Computed values

When Ga₃AlN₄ (Cm) (-3% uniaxial strain along [001]) is calculated with GFN1-xTB (tight binding), the total energy per atom referenced to zero strain is 5.275 meV/atom and the uniaxial tensile stress (negative in compression) is -4.370 GPa.
When Mo₂Ru₃ (P3̄m1) (at 10 GPa) is calculated with r²SCAN, the average volume per atom is 14 Å3/atom.
When Sb₂SSeI₂ (P2₁/m) is calculated with r²SCAN, the calculated direct band gap is 1.644 eV.
We ran PBE+U on EuAu3Al7 (R-3c) and found that its calculated E_CBM − E_VBM over the mesh k-points only (may exceed the true E_g, taken as 0 if below 0.1 eV) is 0.00 eV.
When NbGaC₂ (P3̄m1) (on the lattice of NbSiC2) is calculated with GGA-PBEsol, the average distance from each atom to its closest neighbor is 2.016 Å and the average nearest-neighbor distance at the 5-coordinate Ga site is 2.124 Å.
When Hf₂V (P3̄m1) is calculated with GGA-PBE, the average volume per atom is 20 Å3/atom.
When Sn₃Ge₄Se₄Te₃ (R3m) (+1.6% biaxial strain in the (0001) plane) is calculated with GGA-PBEsol, the total energy per atom referenced to zero strain is 3.415 meV/atom and the mean in-plane stress (negative in compression) is 1.358 GPa.
We ran GGA-PBEsol on La-123 (LaBa₂Cu₃O₇) and found that its average volume per atom is 13 Å3/atom.